tetragonal Cs2SrMgI2Br4 (I4/mmm, tetragonal) | r2SCAN+SOC (remark: doubtful: it includes the strain energy of another functional's geometry) | energy of formation -2.05 eV/atom